Simulation summary

Y8SiSe3S3 in R-3m, no. 166; r2SCAN; reflectance at 450 nm 26 %; reflectance at 550 nm 35 %; reflectance at 633 nm 42 %; reflectance at 650 nm 46 %
K2NaAsI6 in R3, no. 146; r2SCAN+rVV10; E_f -1.00 eV/atom